DFT results

We ran r2SCAN+rVV10 on CoTeI [Pmmn] and found that its net magnetic moment is 0.00 μB per atom.

When Na$_2$CoH$_2$F$_8$ [C2/m] is calculated with r2SCAN+U, the net magnetic moment is 0.08 μB per atom.

We ran r2SCAN meta-GGA on CsTc$_2$F$_{11}$ [Ibam] and found that its net magnetic moment is 0.00 μB per atom.

We ran r2SCAN+U+rVV10 on Tl$_2$MnBr$_4$Cl [P4/mmm] and found that its net magnetic moment is 0.50 μB per atom.

When Co$_2$Ni$_8$Ge [C2/m] is calculated with r2SCAN meta-GGA, the net magnetic moment is 0.75 μB per atom.

When Sc$_6$FeGa$_2$ [P$\bar{6}$2m] is calculated with r2SCAN meta-GGA, the net magnetic moment is 0.09 μB per atom.

When Rb$_2$HgU$_3$S$_8$ [Cm] is calculated with r2SCAN+rVV10, the net magnetic moment is 0.29 μB per atom.

When Mg3Co2O7 [Cmc21] is calculated with r2SCAN+U, the net magnetic moment is 0.17 μB per atom.